According to DFT-PBEsol, gamma-LiAlO2(001) (4.7 Å film) has a γ_surf of 1.7 J/m2.
At the DFT-PBEsol level, ZrWC2(11-20) [P-6m2] (7.7 Å film) shows a γ_surf of 3.6 J/m2.
At the DFT-PBEsol level, MoRu(11-20) [P-6m2] (8.2 Å film) shows a γ_surf of 3.0 J/m2.
According to PET-OMat-S (machine-learned potential), rock-salt HfC(001) [Fm-3m] (9.3 Å film) has a γ_surf of 1.7 J/m2. Experimentally, HfC (phase not stated) has a mean surface energy of 1.825 J/m² (1773 K, multiphase equilibrium).
At the PET-OMat-S (machine-learned potential) level, ordered NiGe0.5Si0.5(010) [P21/m] (6.7 Å film) shows a γ_surf of 1.5 J/m2.
According to WC, Mg3F2Br4(100) [I4/mmm] (11.6 Å film) (remark: doubtful: it includes the strain energy of another functional's geometry) has a γ_surf of 0.2 J/m2.
According to vdW-DF-cx, the (010) surface of TiPdSi2 [P21/m] (7.0 Å film) (remark: doubtful: it includes the strain energy of another functional's geometry) has a γ_surf of 1.7 J/m2.
According to DFT-PBEsol, the (100) surface of Ni2GaAs [Pmn21] (6.9 Å film) (remark: doubtful: it includes the strain energy of another functional's geometry) has a γ_surf of 1.5 J/m2.